Compound; Symmetry; Case; Functional; Remark; Result
OsAl; Pm-3m; Sc on the Al site, rich limits set by the pure elements or spontaneous vacancies, ignoring other compounds; RPBE on r²SCAN geometries; not checked against measurements; "dissolution energy of Sc from bulk Sc (Os-rich) -0.51 eV; dissolution energy of Sc from bulk Sc (Al-rich) 0.22 eV"
unsupported (001) nanosheet comprising 6 cationic layers of orthorhombic Pca21-Hf0.5Zr0.5O2; -; polar axis c, Hf and Zr in alternate planes, 1×2 cell, with 1 × (F⁻ added on the positive face and O replaced by F on the negative face) per 53 Å² cell; HSE06 on r²SCAN+rVV10 geometries; "not checked against measurements; the k-mesh can miss a band edge"; "EA of the negatively polarized surface 3.34 eV; calculated band gap (counting any surface states) 5.14 eV"
wurtzite gallium mononitride; -; Re on the Ga site, charge +2, spin 1, about C3v symmetry, nucleus: Ga with 4 N at 1.92 to 2.04 Å, 3.21 Å from the atom with the most spin, mean of 3 alike; r²SCAN on HSE06 geometries; "the isotropic part lacks core polarization; in a test radical the isotropic part was over 25% off the all-electron value"; "Fermi contact term for ⁶⁹Ga 52.5 MHz; ⁶⁹Ga anisotropic hyperfine parameter b (A∥ = a + 2b) 3.77 MHz"
wurtzite aluminium nitride; P63mc; Si on the Al site paired with Y on the Al site, charge -1, atom: N with 1 Si at 1.80 Å, 2 Al at 1.84 to 1.85 Å and 1 Y at 2.25 Å, 1.8 Å from the defect; HSE06 ΔSCF on r²SCAN geometries; such values missed their lab check; N 1s core-level binding energy shift from the defect-free crystal -1.12 eV
Mg atom occupying an W site in amorphous W50Si20N30; -; mean over sites; DFT (r2SCAN); a learned potential made the glass; "Q_B(Mg) 1.67 e; V_B(Mg) 4.9 Å3; magnetic moment of the magnesium atom, m(Mg) 0 Bohr magnetons; nearest-neighbor distance of Mg 2.04 Å"
amorphous HfO2 with 6.7 OH per 100 Å², then with 1.7 OH per 100 Å² replaced by Cl; -; recoil ejection of HfCl from the surface, kick along the outward normal to the group HfCl as a whole with ligands that it shared with its neighbours, which has 6 Hf-O and 1 Cl-Hf bonds to the surface and whose Hf lies 3.57 Å below the highest atom, 1.19 nm² cell at 0 K; r²SCAN molecular dynamics; "not checked against measurements; may be off, as the trajectory didn't conserve energy well; it passes close to another atom; a learned potential made the glass; the threshold for a recoil of one of its atoms alone could be quite different"; critical recoil energy for the Hf to be ejected as HfCl(OH)3 13.1 eV
rhodium (111) surface, bare before adsorption, with 16.1 × 10¹⁴ F atoms/cm² adsorbed; -; 0.75 nm² cell; r²SCAN+rVV10; "a rebuilt layer, which a real surface needn't reach; r2SCAN+rVV10's magnetism here may be an artefact; this method missed its lab check on level shifts"; "work function 7.52 eV; Φ(modified) − Φ(unmodified) 2.28 eV"
a free-standing (010) film of 10 cation layers cut from β (C2/m) Ga2O3; -; indexed on a 12.2 × 3.0 × 5.8 Å cell, with 2 H2O taken up on each face per 69 Å² cell; r²SCAN+rVV10; "not checked against measurements; sensitive to the arrangement of H"; abs(E_vac(top face) − E_vac(bottom face)) 1.24 eV
a single Sb adatom on Zr(0001); -; -; transition-state theory on PBEsol; "the same calculation in r2SCAN+rVV10 missed its lab check on barriers; only a scale, as the barrier is under 3 kT"; Γ_hop per path in the easiest direction at 400 °C 1.9e+11 s⁻¹
YAl3N4; Cm; Re on the Al site, an ordered alloy, on the 2a site with 4 N neighbours at a mean 1.96 Å; hybrid DFT (HSE06); a charge may not be stable; "no-phonon line energy for hole trapping by the defect in charge state +1 2.23 eV; reorganisation energy λ for hole capture by a centre of charge +1 1.13 eV; mean phonon energy of the q → q + 1 hole-capture transition with q = +1 54 meV; lower bound on the Huang–Rhys factor S for hole capture in charge state +1 21.0; ΔE_b (classical, nonradiative hole capture, q = +1) 0.27 eV; E_em (radiative h⁺ capture, initial charge +1) 1.10 eV"
zinc-blende Si0.5Ge0.5; -; Pt on the Si site, an ordered alloy, charge +2, atom: Si with 4 Ge at 2.39 to 2.42 Å, 4.0 Å from the defect; r²SCAN ΔSCF; "such values missed their lab check; one k-point can split like atoms by about 0.3 eV; the frozen core may make Si's shifts 10 to 20% too large"; "Si 2p core-level binding energy shift from the defect-free crystal 0.40 eV; initial-state contribution to the Si 2p core-level shift relative to the perfect crystal 0.45 eV; screening contribution to the Si 2p binding-energy shift with respect to the pristine crystal -0.05 eV"
diamond-cubic germanium; -; substitutional P paired with substitutional Sb, net spin 1 μB at charge +1 and 0 μB at charge 0; hybrid DFT (HSE06); "one charge is never the lowest (negative U); it has rearranged away from the named sites; the pair isn't bound at some charges"; "ε(0/1+) − E_v 0.31 eV; donor ionization energy (0/1+) 0.48 eV"
(101)-oriented α-cristobalite SiO2 with a single-silanol surface concentration of 4.9 × 10¹⁴ cm⁻²; -; "Mn atom (in C5H5Mn; bonded to 5 C, and to 2 O of the surface) of the adsorbed product of the step O-H* + MnCp2 → O-Mn(C5H5)* + CpH, coverage 0.61 per nm²"; HSE06 ΔSCF on r²SCAN+rVV10 geometries; "its lab check passed, but had no case like this; its calibration, in a metal, may not carry over; the product may have lower forms; less sure, as electrons probably drifted into a level that the hole pulls down; about the mean of a spin-split line; less sure for a transition metal in a compound"; Mn 2p3/2 BE (vs. E_vac of the adsorbate-free surface, one-point calibration to experiment) 646.57 eV
loss of one H atom from adsorbed CH3OH to the Ir(111) surface, leaving CH2OH* and H*, at a CO precoverage of 3.9 per nm²; -; 1.03 nm² cell; rev-vdW-DF2; this method missed its lab check on clean surfaces' barriers; "forward activation barrier from the adsorbed reactant 0.86 eV; reverse activation barrier from the separately adsorbed products 0.91 eV; difference in gas-referenced transition-state energy between the covered and clean surfaces (covered − clean) 0.26 eV"
interstitial Ge in a-Si:H with 10 at.% H; -; Fermi level at mid-gap; DD-PBE0 on r²SCAN geometries; "not checked against measurements; a learned potential made the glass; no lower charge was tried"; stable charge state q 0.00 e
polar orthorhombic (Pca21) ZrO2 with Al on 3.12% of the cation sites and H on 1.56% of the anion sites; -; stress-free, one quasi-random Zr31AlO63H cell, uniform polarization reversal with oxygen crossing the cation planes, through Pbcm; HSE06 on r²SCAN+rVV10 geometries; -; calculated band gap (at the transition state) 5.44 eV
α-aluminum(III) oxide; -; Ta on the Al site, net spin 1 μB at charge -3 and 0 μB at charge -4, in a metastable form at charge -3; DFT (r2SCAN); "one charge is never the lowest (negative U); an unsure charge correction; such energies were too low in their lab check"; "E_abs for electron photoemission to the conduction band from q = -4 (vertical) 1.99 eV; vertical photoluminescence energy for hole capture at charge -4 5.16 eV"
CH3CH2OH on Ru(0001) with 1.9 preadsorbed MeCp ligands per nm²; -; 1.59 nm² cell; rev-vdW-DF2; -; "q_ads (Bader) -0.05 e; Δφ on adsorption -0.23 eV; highest harmonic vibrational frequency of the adsorbate 3264 cm^-1"
a-In–Ga–Zn–O with cation ratio In:Ga:Zn = 1:3:6; -; "Ga atom (bonded to 4 O; 3.50 Å from the defect) at interstitial H (charge -1; as H on metal; nearest metals Zn at 1.6 Å, Zn at 1.9 Å, Zn at 2.7 Å, Ga at 2.9 Å and Zn at 3.3 Å)"; LAK on r²SCAN geometries; "such values missed their lab check; a learned potential made the glass; usually not the lowest form at this charge; includes a lasting rearrangement of the glass"; ⁷¹Ga quadrupole coupling constant (C_Q) 16.9 MHz
elemental silicon-I; -; substitutional Au paired with substitutional In, charge +1, spin 1/2, about Cs symmetry, nucleus: Si with 3 Si at 2.34 to 2.35 Å and 1 Au at 2.40 Å, with the most spin; PBEsol on HSE06 geometries; -; integrated spin magnetization in the atom's Voronoi volume 0.147 electrons
zinc-blende indium monophosphide; -; In-vacancy-assisted migration of In-site Sc, path: the lowest for long-range travel, charge -3; DFT (r2SCAN); "a rival form or path lies close; this method missed its lab check"; "lowest principal component of the activation elastic dipole tensor, transition state minus the orientation average of the ground state (positive if the crystal expands) -4.3 eV; intermediate principal value of the saddle-point elastic dipole tensor relative to the orientation-averaged ground state (positive = expansive) 0.3 eV; largest eigenvalue of ΔP_ij = P_ij(saddle) − ⟨P_ij(ground state)⟩ averaged over orientations (positive for lattice expansion) 3.8 eV"
amorphous In-Zn oxide (In:Zn = 1:1); -; "O atom (neighbours Zn at 1.97 Å (which has 4 O), In at 2.09 Å (4 O), In at 2.16 Å (6 O), Zn at 2.23 Å (4 O); 2.84 Å from the defect) at an O vacancy (charge 0; the missing O was bonded to 3 In; nearest metals In at 2.0 Å, In at 2.3 Å, In at 2.6 Å, Zn at 3.2 Å and Zn at 3.3 Å), 1 eV broadening, energy scale calibrated to ZnO's measured peak"; r²SCAN with half a core hole; "such values missed their lab check; a learned potential made the glass; it may ionize in a larger cell"; "O K-edge absorption onset at a cross section of 0.25 Mb 530.72 eV; absorption-weighted mean photon energy ⟨E⟩ at the O K edge from 528 to 548 eV 538.46 eV; photon energy of the 1st of 3 absorption maxima at the oxygen K edge 534.6 eV; position of the 2nd of 3 oxygen K-edge absorption peaks 539.9 eV; position of the 3rd of 3 oxygen K-edge X-ray absorption peaks 544.2 eV"
divanadium nitride; P-31m; Sn on the vanadium site; PBEsol on r²SCAN geometries; not checked against measurements; solution energy of Sn relative to bulk Sn and bulk V 4.33 eV
formation of SiI2N(CH3)2* and I* from adsorbed SiI3N(CH3)2 on (010)-oriented ScSi with Sc/Si surface termination (Miller indices for c < a < b); -; -; harmonic transition-state theory on optB88-vdW//rev-vdW-DF2; "the same calculation in rev-vdW-DF2 missed its lab check on barriers; it probably has a faster way to split; no saddle, as the path falls straight to the products; a reactant or product has no intact minimum"; log10 of the backward rate constant in site⁻¹ s⁻¹ at 300 °C and unit coverages -18.4
gas-phase RhF6 + SiCl3 abstraction product complex before separation into RhF5 and SiCl3F; -; triplet; ωB97X-D3(BJ); -; "entropy minus the summed entropies of the isolated reactants, all at 1 bar and 298 K -154.7 J/(mol K); Hirshfeld group charge Q of the atoms originating from the first reactant -0.30 e; net unpaired spin population on the atoms from the first reactant 2.00"
amorphous InGaZnO4 (cooled at 3 K/ps); -; "O atom (bonded to 1 In, 1 Ga and 1 Zn; to 1 In, 1 Ga and 2 Zn without the defect; 1.95 Å from the defect) at interstitial H (charge +1; as a hydroxyl; nearest metals Ga at 2.4 Å, Zn at 2.5 Å, In at 2.9 Å, Zn at 3.0 Å and Ga at 3.3 Å)"; HSE06 on r²SCAN geometries; "such values missed their lab check; a learned potential made the glass; the sign means little, as η is near 1"; NQCC C_Q for ¹⁷O 2.94 MHz
reaction SiN(CH3)2* → N(CH3)2* + Si* on Mo/Si-terminated tetragonal MoSi2(110); -; -; rev-vdW-DF2; not checked against measurements; reaction energy with each species adsorbed separately 0.02 eV
amorphous In-Zn-O with In:Zn = 1:5; -; In atom (bonded to 5 O at 2.06 to 2.26 Å), defect-free, quenched sample 4; LAK on r²SCAN geometries; "such values missed their lab check, which had only other elements; a learned potential made the glass"; indium-115 quadrupolar coupling C_Q 117 MHz
gaseous 4-MeOC6H4NH2; -; name: 4-methoxyaniline; G0W0@ωB97X-D3(BJ)//ωB97X-D3(BJ); -; "ionisation energy of occupied level 13, counted from the highest, degenerate levels grouped 15.8 eV; ionisation energy of occupied level 14, counted from the highest, degenerate levels grouped 16.7 eV; ionisation energy of occupied level 15, counted from the highest, degenerate levels grouped 17.2 eV; ionisation energy of occupied level 16, counted from the highest, degenerate levels grouped 17.6 eV; ionisation energy of occupied level 17, counted from the highest, degenerate levels grouped 19.2 eV; ionisation energy of occupied level 18, counted from the highest, degenerate levels grouped 20.0 eV"
amorphous In-Ga oxide (In:Ga = 2:1); -; "O atom (neighbours Ga at 1.88 Å (which has 5 O), Ga at 2.04 Å (5 O), In at 2.15 Å (6 O); 2.49 Å from the defect) at an O vacancy (charge 0; the missing O was bonded to 1 In and 2 Ga; nearest metals Ga at 2.0 Å, In at 2.1 Å, Ga at 2.3 Å, In at 2.4 Å and In at 3.2 Å), 1 eV broadening, energy scale calibrated to ZnO's measured peak"; LAK with a full core hole on r²SCAN geometries; "such values missed their lab check; a learned potential made the glass"; "O K-edge absorption onset at a cross section of 0.25 Mb 531.58 eV; absorption-weighted mean photon energy ⟨E⟩ at the O K edge from 528 to 548 eV 538.73 eV; photon energy of the 1st of 3 absorption maxima at the oxygen K edge 533.4 eV; position of the 2nd of 3 oxygen K-edge absorption peaks 539.0 eV; position of the 3rd of 3 oxygen K-edge X-ray absorption peaks 540.8 eV"
OH-terminated m-ZrO2(-111) (4.5 bridging OH nm⁻²); -; C atom (bonded to 3 C) of intact adsorbed benzaldehyde, coverage 0.75 per nm²; r²SCAN ΔSCF on r²SCAN+rVV10 geometries; "its lab check passed, but had no case like this; a bond of the surface opens"; C 1s BE (vs. E_vac of the adsorbate-free surface, one-point calibration to experiment) 289.52 eV
encounter complex in the gas-phase protolytic reaction of Al(C2H5)3 with CH3CH2OH yielding Al(CH3CH2O)(C2H5)2 and C2H6; -; singlet; ωB97X-D3(BJ); -; "H–C separation for the bond created by the reaction 2.94 Å; Mayer bond order of the new H–C bond made by the reaction 0.00"